First-principles data

PET-MAD-S 1.6 (machine-learned potential) predicts that BeZnSi2As4 (space group C2) has a V/N of 20 A^3/atom.
r2SCAN gives orthorhombic Pb8Te7Se (space group Fmm2, orthorhombic) a V/N of 34 A^3/atom.
PET-MAD-S 1.6 (machine-learned potential) predicts that trigonal Zr4Sb2AsP (space group P-3m1, trigonal) has a formation energy per atom of -1.2 eV atom⁻¹.
r2SCAN gives the (11-20) face of hexagonal Ta4AuSiC2 (space group P-6m2, hexagonal) (slab thickness = 6.3 Å) an average nearest-neighbor distance ⟨d_NN⟩ of 2.226 Å, a separation of the film's two opposite outermost atomic planes of 5.079 Å and a shortest interatomic distance d_min of 2.037 Å.
HSE06 gives a Pd_Y center in AlB2-type yttrium diboride (1 of 18 replaced) (remark: doubtful) a substitutional energy of 2.0 eV.
PBEsol predicts that a Hg_Al center in cubic V-Al compound VAl12 (space group Im-3, cubic) (1 of 24 replaced) has a density of electronic states g(E) within roughly 0.4 eV on either side of the Fermi level of 0.549 states/eV per atom.
r²SCAN+rVV10 predicts that the (110) face of magnesium metasilicate post-perovskite (space group Cmcm, orthorhombic) (slab thickness = 7.7 Å) has an electron affinity (EA) of 2.9 eV.
PET-MAD-S 1.6 (machine-learned potential) gives tetragonal Sr-Pt-Au-Al compound Sr2PtAuAl12 (space group I4/mmm, tetragonal) a formation energy per atom of -0.4 eV atom⁻¹.
PBEsol predicts that a neutral V_O center (next to 1 Hf, 1 Ti and 1 W) in monoclinic hafnium tungsten titanium oxide (Hf2WTiO8) (space group C2, monoclinic) (36 atoms per supercell, pure elements as reference) (remark: doubtful) has a defect formation enthalpy ΔH_f of 5.6 eV.
r2SCAN gives a Hf_Y center (site 1 of 2) in tetragonal yttrium silicide (YSi3) (space group I4/mmm, tetragonal) (with 12.5% hafnium) a lattice parameter a of 7.217 Å, a unit cell dimension c of 10.66 Å, a doped-site bond distance d_avg, averaged over the 12 nearest neighbours of 2.901 Å and a change in average atomic volume of -1.711 %.
PBEsol predicts that a Mn_Fe center in L12 FePd3 (1 of 8 replaced) has a density of electronic states g(E) within roughly 0.4 eV on either side of the Fermi level of 0.958 states/eV per atom, a spin polarization near the Fermi level of -43.87 %, a total spin moment per cell of 34.07 Bohr magnetons and a highest spin moment of any atom of 3.889 Bohr magnetons.
EAM (force field) gives Co2CuAl4 (space group I4/mmm) (remark: without LO-TO splitting) a highest-frequency Γ mode without LO–TO splitting of 292 cm-1.
PET-OMat-S (machine-learned potential) gives monoclinic Ta-Ti-W-Cr compound TaTi2W4Cr (space group C2/m, monoclinic) a V/N of 16 A^3/atom.
HSEsol gives a N_O center in hexagonal La5Si3O (space group P63/mcm, hexagonal) (1 of 4 replaced) a density of electronic states g(E) within roughly 0.4 eV on either side of the Fermi level of 0.369 states/eV per atom.
r²SCAN+SOC predicts that the (0001) face of trigonal W-Cu-Al compound WCuAl (space group P3112, trigonal) (slab thickness = 8.5 Å) has a density of electronic states g(E) within roughly 0.2 eV on either side of the Fermi level of 0.638 states/eV per atom.
AM05 gives a neutral V_Ge center (site 1 of 2) in orthorhombic HfTiGe2O8 (space group Imm2, orthorhombic) (supercell of 24 atoms) (remark: doubtful: the moment doesn't fit the electron count, so bands are partly filled on this k-mesh) a total spin moment per cell of 3.877 Bohr magnetons and a highest spin moment of any atom of 0.583 Bohr magnetons.
SevenNet-0 (machine-learned potential) predicts that orthorhombic Ag-Pd-Sn compound Ag3Pd3Sn2 (space group Pmm2, orthorhombic) has a V/N of 18 A^3/atom.
SOGGA gives the (100) surface of Li2SrGeS4 (space group I-42m) (16.3 Å film) an ionisation energy of 6.3 eV.
PET-OMAD-S (machine-learned potential) gives the (101) face of tetragonal Mg-Hf-In compound MgHf4In5 (space group P4/mmm, tetragonal) (slab thickness = 9.2 Å) a surface energy per unit area of 1.4 J m-2.
N12-SX gives a sheet of Pt3SeS5 (space group Cm) (1 layer) a calculated energy gap of 2.7 eV.
optB88-vdW predicts that a Zr_Y center in rhombohedral calcium yttrium scandium telluride (Ca4Y3ScTe8) (space group R-3m, rhombohedral) (1 of 6 replaced) has a density of electronic states g(E) within roughly 0.4 eV on either side of the Fermi level of 0.472 states/eV per atom.
HSE06 gives a neutral V_Al center (next to 3 Ga, 2 Ge and 5 W) in monoclinic tungsten gallium aluminum germanide (W3GaAl3Ge2) (space group C2, monoclinic) (27 atoms per supercell, pure elements as reference) (remark: doubtful: it includes the strain energy of another functional's geometry) a defect formation enthalpy ΔH_f of 3.1 eV.
HSE06 predicts that orthorhombic CaB2S4 (space group Cccm, orthorhombic) has a calculated largest gap near E_F of 3.278 eV and a calculated energy gap between occupied and unoccupied states of 3.278 eV.
PET-MAD-S 1.6 (machine-learned potential) predicts that the (010) surface of BaPd2Al (space group Pmmn) (10.4 Å film) has a surface energy per unit area of 1.1 J m-2.